First-principles data

rev-vdW-DF2 predicts that the (101) surface of Ti2VGe2 in P4/mbm (6.2 Å film) has a DOS within ~0.2 eV of EF of 1.034 states/eV per atom.

HISS predicts that intermetallic CaV2Ga4 in I4/mmm, no. 139 has a DOS within ~0.2 eV of EF of 0.291 states/eV per atom.